DFT results

| formula | system | theory | d_O-Y (new bond, product) [angstrom] | d_H-O (new bond, product) [angstrom] |
|---|---|---|---|---|
| (111)-oriented bixbyite Y₂O₃ with a clean surface | ligand transfer O* + Hhfac → O-H* + hfac*, which hands hfac to a top Y atom (originally bonded to 5 O), surface unit cell of 1.94 nm² | r²SCAN+rVV10 | 2.62 | 0.96 |